Calculated properties

a bilayer of H-WSeTe (Te-W-Se from the bottom) on H-WSeTe (Se-W-Te from the bottom) sliding from AbA BcB to AbA CaC stacking (sites lettered from the bottom, anions in capitals) was studied in rev-vdW-DF2 (remark: not checked against measurements), where its fixed lattice constant (a = a_monolayer) equals 3.414 angstrom, its change in the potential step ΔV = V(vacuum above) − V(vacuum below) equals 63.3 mV, its switchable 2D polarization (half the absolute change in out-of-plane dipole moment per unit area) equals 0.280 pC/m, its monolayer (1L) 2D stiffness C11 equals 108.9 N/m and its monolayer (1L) 2D stiffness C12 equals 17.8 N/m.
a bilayer of MoSSe (Se-Mo-S from the bottom) on MoSSe (S-Mo-Se from the bottom) sliding from AbA BcB to AbA CaC stacking (at +4% biaxial strain, sites lettered from the bottom, anions in capitals) was studied in r²SCAN+rVV10 (remark: not checked against measurements), where its cell parameter a (kept at the isolated-layer value, including the applied strain) equals 3.365 angstrom, its absolute vacuum-level offset across a lone MoSSe layer on this lattice equals 0.704 V, its change in the potential step ΔV = V(vacuum above) − V(vacuum below) equals 99.5 mV, its switchable 2D polarization (half the absolute change in out-of-plane dipole moment per unit area) equals 0.440 pC/m, its interlayer binding energy per unit area equals 20.29 meV/Å² and its sliding energy barrier equals 16.09 meV per unit cell.
a bilayer of α-In2Se3-type Al2Te3 (fourfold side down) on α-In2Se3-type Al2Te3 (fourfold side up) sliding from AcBbA BaAcB to AcBbA CbBaC stacking (sites lettered from the bottom, anions in capitals) was studied in DFT (LDA) (remark: not checked against measurements), where its fixed lattice constant (a = a_monolayer) equals 4.035 angstrom and its peak interlayer shear stress (out of AcBbA CbBaC stacking) equals 339 MPa.
Within DFT (LDA), a parallel bilayer of MgI₂ sliding from AbC AbC to AbC BcA stacking (sites lettered from the bottom, anions in capitals) (remark: not checked against measurements) is found to have a fixed lattice constant (a = a_monolayer) of 4.072 angstrom, a ΔE_slide out of AbC AbC stacking of 16.23 meV per unit cell, a sliding barrier per area out of AbC AbC stacking of 1.131 meV/Å², an Eb for sliding from AbC BcA stacking of 12.46 meV per unit cell and a theoretical interlayer shear strength, sliding out of AbC AbC stacking of 237 MPa.